Computed values

vdW-DF3-opt1 gives ordered Ta0.5Nb0.5As0.5Sb0.5 (space group Pmm2) a V/N of 19.2 Å^3/atom.
HSE06 hybrid DFT gives LiAgAl2Se4 (space group I-4) a V/N of 24.0 Å^3/atom.
PET-OMAD-S (machine-learned potential) gives ordered Sn0.75Si0.25S2 (space group P-4) a V/N of 26.0 Å^3/atom.
r2SCAN meta-GGA predicts that SrS2 (space group I4/mcm) (at 4.5 GPa) has a V/N of 22.4 Å^3/atom.